Simulation summary

HfNb2Mo3N6 [P-62m] was studied in revPBE (remark: doubtful: it includes the strain energy of another functional's geometry), where its formation energy equals -0.64 eV per atom. Zn2SeTe [P3m1] was studied in PET-OMAD-S (machine-learned potential), where its formation energy equals -0.51 eV per atom. Within SevenNet-l3i5+D3(BJ) (machine-learned potential), hexagonal delafossite CuScO2 is found to have a formation energy of -2.38 eV per atom. LiSbF2Br2 [Pmn21] was studied in DFT (LDA) (remark: doubtful: it includes the strain energy of another functional's geometry), where its formation energy equals -1.92 eV per atom. Within DFT (PBEsol), Ta2MoC3 [C2/m] is found to have a formation energy of -0.42 eV per atom. Within DFT (PBE), LiAlS2 [R3m] is found to have a formation energy of -1.15 eV per atom. RuIr [R-3m] was studied in DFT (r2SCAN), where its formation energy equals -0.01 eV per atom. Within rSCAN, Ir2Se3 [Pbcn] (remark: doubtful: it includes the strain energy of another functional's geometry) is found to have a formation energy of -0.33 eV per atom. Within DFT (r2SCAN), an atomically thin sheet of Mo4Se5STe2 is found to have a formation energy of -0.64 eV per atom. Within DFT (PBEsol), Ag2NiSn [Pmn2_1] is found to have a formation energy of 0.01 eV per atom. Within DFT (r2SCAN), Nb2VCN2 [I4/mmm] is found to have a formation energy of -1.00 eV per atom. A sheet of YLuCl6 [C2] (1 layer) was studied in vdW-DF-cx (remark: doubtful: it includes the strain energy of another functional's geometry), where its formation energy equals -2.47 eV per atom.